Simulation summary

Task: estimate the r2SCAN+rVV10 result for an isolated W atom adsorbed at the B-type ledge of Ru(0001) (triangular microfacet geometry) (remark: this method missed its lab check on barriers; the adatom is metastable, as it's lower once it enters or rearranges the surface; the slab's magnetism may be an artefact).
Answer: Ehrlich-Schwoebel barrier by exchange (descent saddle less terrace saddle) 0.073 eV